First-principles data

crystal & space group & case & theory & computed lowest direct bandgap [eV] \\
\hline
BaBiNaO6Ti & F-43m, #216 & -0.5% biaxial strain in the (001) plane & evGW0@r²SCAN & 2.889 \\